First-principles data

When the reaction [C4H9S]* + MoCl5 → Cl* + [C4H9S]MoCl4* at a full inhibitor layer of butanethiol (bound by BuSH → C4H9S* + ½ H2; 5.9 per nm²) on bare Mo(110) (1.54 nm² cell) is calculated with rev-vdW-DF2//r2SCAN+rVV10 (remark: not checked against measurements), the reaction energy to the adsorbed products, relative to the separated reactants is -0.64 eV and the reaction energy from the separated reactants to the separated products is 0.81 eV.
When Te on As's site in zinc-blende AlAs (F-43m) (in the growth that favours it most, with chemical potentials relative to the elements of -0.95 eV for Te and -1.25 eV for As) is calculated with r2SCAN with HSE06 band edges + a hydrogenic model with r2SCAN's band mass (remark: not checked against measurements), the formation energy E_f of the defect with charge 0 for a Fermi level at the top of the valence band is 1.14 eV.
We ran transition-state theory on rev-vdW-DF2//r2SCAN+rVV10 on bis(ethylcyclopentadienyl)ruthenium adsorbed on a full inhibitor layer of butylphosphonic acid (bound by BuPO3H2 → PC4H10O3* + ½ H2; 5.6 per nm²), less one molecule per cell, on pristine TiN(100) (1.78 nm² cell, gas at 10 Pa) (remark: not checked against measurements; with estimated vibrations) and found that its common logarithm of the fraction of sites occupied by the intact molecule at equilibrium at 250 °C, disregarding reactions is -10.0.
We ran B3LYP-D4/C-PCM on the first transition state in the aqueous cleavage of the Si-N bond of Si(OH)3-NHSiH3 (a cluster model of silicon nitride) by HF with H3O⁺ (3 further explicit waters, etchant at 1 mol/L, its parts already together, associative path; at this point: Si-F forms and H transfer) and found that its distance between the central Si and the leaving N is 1.855 Å, its magnitude of the imaginary wavenumber is 126 cm-1, its incipient Si–F bond length is 2.479 Å and its angle between the incoming and leaving groups at the reaction center is 172 °.